ordered Mg₀.₅Zn₀.₅S₀.₅Se₀.₅ (No. 160), -1.6% biaxial strain in the (10-10) plane by r2SCAN → c-axis length 19.29 Å, mass density 3.736 g/cc, mean nearest-neighbour (NN) spacing 2.380 Å, d_min(Zn–first shell) 2.324 Å, longest Zn bond length in the first coordination shell 2.458 Å, strain perpendicular to the (10-10) plane 1.428 %